Calculated properties

Within optB88-vdW//rev-vdW-DF2, F atom adsorbed on the Al-terminated NiAl(100) surface (remark: the same calculation in rev-vdW-DF2 missed its lab check on binding energies) is found to have a Gibbs free energy change on adsorption (harmonic) at 200 °C and 10 Pa of -5.07 eV, a Gibbs free energy change on adsorption (harmonic) at 300 °C and 10 Pa of -4.87 eV and a Gibbs free energy change on adsorption (harmonic) at 400 °C and 10 Pa of -4.67 eV.